Simulation summary

Formula, Space group, Theory, Remark, Result
InNbCGe, R3m, PET-MAD-S 1.6 (machine-learned potential), doubtful: it relaxed to a cell whose proportions differ from the given one's by over 8%, shear modulus (Hill average) 6.48 GPa; Young's modulus (Hill average) 19.03 GPa; elastic constant C11 116.0 GPa; elastic constant C12 80.32 GPa; elastic constant C13 96.24 GPa; elastic constant C33 149.0 GPa
Ta2TiNbV2C4, Pm, MACE-MPA-0 (machine-learned potential), -, shear modulus (Hill average) 110.0 GPa; Young's modulus (Hill average) 288.3 GPa; Poisson's ratio (Hill average) 0.310; longitudinal speed of sound in a polycrystal 6.625 km/s; transverse speed of sound in a polycrystal 3.474 km/s; elastic Debye temperature 506.8 K
CdHg3SeTe3, Pmm2, Stillinger-Weber (force field), -, shear modulus (Hill average) 16.98 GPa; Young's modulus (Hill average) 45.20 GPa; Poisson's ratio (Hill average) 0.331; longitudinal speed of sound in a polycrystal 2.979 km/s; transverse speed of sound in a polycrystal 1.497 km/s; elastic Debye temperature 157.1 K
ordered Ta0.5Nb0.5N, P-6, MACE-MPA-0 (machine-learned potential), -, shear modulus (Hill average) 95.54 GPa; Young's modulus (Hill average) 262.9 GPa; elastic constant C11 468.3 GPa; elastic constant C12 312.6 GPa; elastic constant C13 263.5 GPa; elastic constant C33 573.3 GPa